Calculated properties

Task: estimate the r²SCAN+rVV10 result for TaSeS (space group P3m1).
Answer: plasma frequency 4.54 eV, rms Fermi velocity 5.58 ×10⁵ m/s, resistivity times mean free path 14.1 ×10⁻¹⁶ Ω m², lowest plasma frequency 1.95 eV, highest plasma frequency 5.39 eV and resistivity times mean free path along best axis 10.1 ×10⁻¹⁶ Ω m²

Q: What does r2SCAN meta-GGA give for orthorhombic La₂Pd₅Ga₄ (space group No. 69)?
A: The plasma frequency is 3.02 eV, the rms Fermi velocity is 3.44 ×10⁵ m/s, the resistivity times mean free path is 19.8 ×10⁻¹⁶ Ω m², the lowest plasma frequency is 2.77 eV, the highest plasma frequency is 3.29 eV and the resistivity times mean free path along best axis is 17.9 ×10⁻¹⁶ Ω m².

Q: What does r2SCAN meta-GGA give for orthorhombic Sr₂Pt₅Si₃ (space group No. 72)?
A: The plasma frequency is 3.23 eV, the rms Fermi velocity is 4.64 ×10⁵ m/s, the resistivity times mean free path is 23.5 ×10⁻¹⁶ Ω m², the lowest plasma frequency is 2.06 eV, the highest plasma frequency is 4.38 eV and the resistivity times mean free path along best axis is 13.7 ×10⁻¹⁶ Ω m².

Task: estimate the r2SCAN meta-GGA result for orthorhombic Sr₂PdCuGa₄ (space group No. 38).
Answer: plasma frequency 4.38 eV, rms Fermi velocity 6.17 ×10⁵ m/s, resistivity times mean free path 16.9 ×10⁻¹⁶ Ω m², lowest plasma frequency 3.71 eV, highest plasma frequency 4.93 eV and resistivity times mean free path along best axis 14.0 ×10⁻¹⁶ Ω m²